orthorhombic Y2S3 (0 1 0) (space group Pnma), 7.7 Å thick
functional: DFT-LDA
ionization potential: 6.16 eV

triclinic VTiMnSe4 (space group P1), point defect Ru(Ti), 1 of 4 replaced
functional: PET-OMat-S (machine-learned potential)
substitution energy: 2.32 eV

V2SnO6 (space group P-31m), neutral Li interstitial, 27-atom cell, from the pure elements
functional: AM05
remark: doubtful: it includes the strain energy of another functional's geometry
formation energy: -0.97 eV

monoclinic V2NbTa3C3 (space group Cm), neutral point defect Vac(C) (next to 2 Nb, 3 Ta and 1 V), supercell size: 27 atoms, reference: pure elements
functional: r²SCAN
formation energy: 2.93 eV

perovskite SnCaO3 (1 0 0), 8.5 Å thick
functional: HSE
calculated smallest direct gap: 3.203 eV

tetragonal IrNbSr (1 0 0) (space group P4/nmm), 9.1 Å thick
functional: GGA-PBEsol
work function: 3.29 eV

cubic Pd16Se7 (space group I-43m), point defect Pt(Pd) (6-fold site), 1 of 32 replaced
functional: r²SCAN
density of states within about 0.4 eV of the Fermi level: 0.565 states/eV per atom

ZrGe (space group Pnma), (110) surface, 6.8 Å film
functional: PET-OMat-S (machine-learned potential)
surface energy: 1.37 J/m²

Heusler MnCo2Si (space group Fm-3m), As substituting for Si, 1 in 8
functional: r²SCAN
density of states within about 0.4 eV of the Fermi level: 0.291 states/eV per atom
spin polarisation near the Fermi level: 87.36 %
net spin moment of the cell: 41 μB
largest spin moment on one atom: 3.224 μB

Ru5Pt (space group P-6m2)
functional: PET-OMAD-S (machine-learned potential)
bulk modulus: 308 GPa

hexagonal AlRuTi4N2 (11-20) (space group P-6m2), 7.3 Å thick
functional: optPBE-vdW
work function: 3.69 eV

monoclinic Zr3Ba2O8 (space group C2/m), neutral point defect Li(i), supercell size: 26 atoms
functional: HSE
calculated widest gap near the Fermi level: 5.023 eV
calculated gap between filled and empty levels: 0.000 eV